Simulation summary

Within r2SCAN with the RPA's correction, a neutral N vacancy in Mg2PN3 in Cmc21 is found to have a vacancy formation energy for the most electronegative species with RPA correction of 4.45 eV.